compound & system & method & remark & bulk-referenced electron affinity (negative polarization face) [eV] \\
\hline
a free-standing (111) film of 3 cation layers cut from polar orthorhombic (Pca21) Hf0.5Zr0.5O2 & polar axis c, Hf and Zr in alternate planes, with 4 H2O taken up on each face and 1 × (H⁺ taken off on the positive face and H⁺ added on the negative face) per 45 Å² cell & HSE06 on r2SCAN+rVV10 geometries & not checked against measurements; some molecules are loosely bound and turn easily; sensitive to the arrangement of H; the k-mesh can miss a band edge & 0.36 \\